[RPBE//rev-vdW-DF2] reaction Rh(MeCp)* + O* → Rh(cyclo[C(CH2)CHCHCHCH])* + OH* on Rh(111) (remark: the barrier may be too low, as DFT didn't follow the whole path): ΔE‡ from the separately adsorbed reactants = 1.18 eV
[HSE06 on r2SCAN geometries] amorphous InGaZnO_x (In/Ga/Zn molar ratio 4/2/3), O atom (bonded to 2 In and 1 Zn at 1.99 to 2.04 Å), melt-quench model no. 2, without defects (remark: such values missed their lab check; a learned potential made the glass): ¹⁷O QCC (C_Q) = 6.20 MHz
[r2SCAN+rVV10//rev-vdW-DF2] CpH adsorbed on Si-terminated hexagonal MoSi2(10-11) (remark: the same calculation in rev-vdW-DF2 missed its lab check on binding energies): Gibbs adsorption energy within the harmonic approximation at 200 °C and 10 Pa = -0.17 eV, Gibbs adsorption energy within the harmonic approximation at 300 °C and 10 Pa = 0.11 eV, Gibbs adsorption energy within the harmonic approximation at 400 °C and 10 Pa = 0.38 eV
[r2SCAN-D4//ωB97X-D3(BJ)] gaseous Ti(tBu)Cl3, name: (tert-butyl)trichlorotitanium (remark: not checked against measurements; the ion is at best metastable): adiabatic ionization energy = 8.15 eV
[LAK on r2SCAN geometries] InGaZnO4 (amorphous, low density, 5.24 g/cm³), O atom (bonded to 1 In, 1 Ga and 1 Zn at 1.86 to 2.11 Å), melt-quench model no. 1, without defects (remark: such values missed their lab check; a learned potential made the glass): ¹⁷O QCC (C_Q) = 4.37 MHz
[optB88-vdW//rev-vdW-DF2] reaction MoO2(acac)2(g) + CH3CH2OH(g) → Mo(s) + 5 CH2CHOH(g) + 2 CO(g), acac: acetylacetonate (remark: this method missed its lab check, putting depositions too far uphill): electronic reaction energy ΔEr = 8.54 eV, free energy of reaction, ΔGr, at 200 °C and a partial pressure of 1 bar for each gas = 4.25 eV, free energy of reaction, ΔGr, at 300 °C and a partial pressure of 1 bar for each gas = 3.43 eV, free energy of reaction, ΔGr, at 400 °C and a partial pressure of 1 bar for each gas = 2.61 eV
[r2SCAN with spin–orbit coupling] hexagonal Au2InGa2 (P6_3/mmc), after r2SCAN structural relaxation: ballistic conductance per unit area across the (0001) plane = 0.427 ×10¹⁵ S/m², ballistic conductance per unit area across the (10-10) plane = 0.658 ×10¹⁵ S/m², ballistic conductance per unit area across the (11-20) plane = 0.671 ×10¹⁵ S/m², ballistic conductance per unit area across the (10-11) plane = 0.645 ×10¹⁵ S/m²
[HSE06 on r2SCAN+rVV10 geometries] polar Pca2₁ phase of Hf0.5Zr0.5O2 with 6.25 cat.% Y and compensating vacancies on 1.56% of O sites, (001) film, biaxial strain ε = -2%, one Hf15Zr15Y2O63 quasirandom cell, lowest-lying unconstrained +P to −P path found, 32 f.u. (remark: not checked against measurements; the path passes a structure below both polar states): energy barrier for polarization reversal = 31.4 meV per formula unit
[HISS] F-for-O substitution in amorphous In-Zn oxide with 5 In to every 1 Zn, n-type limit (EF at the CBM), references ½F2 and ½O2 (remark: a learned potential made the glass; not checked against measurements; some sites trap no further electrons; some of its traps are shallow in r2SCAN, and may ionise in a larger cell): root-mean-square deviation of the formation energy from its site average, charge -1 = 0.58 eV
[rev-vdW-DF2] CoI on the (0001) surface of cobalt: net adsorbate charge (Bader partitioning of the electron density) = -0.12 e, ΔΦ upon adsorption (1 adsorbate per 0.85 nm²) = -0.59 eV, wavenumber of the stiffest harmonic adsorbate mode = 225 cm-1
[HSE06 on r2SCAN geometries] amorphous InGaZnO_x (In/Ga/Zn molar ratio 2/1/3), O atom (bonded to 2 In and 1 Ga at 1.88 to 2.13 Å), melt-quench model no. 2, without defects (remark: such values missed their lab check; a learned potential made the glass): ¹⁷O QCC (C_Q) = 3.96 MHz
[r2SCAN+rVV10] 4-atom W cluster on TiN(111), with a full layer of O in the places of the next N, and H on one O in three, no reaction with the surface (remark: this method missed its lab check; a much lower form may have been missed; rests on an intact structure that is metastable against reacting with the surface; the flat form may be barely stable, or a saddle; an idealized termination): energy of the heaped or upright form less the flat-lying form = -3.64 eV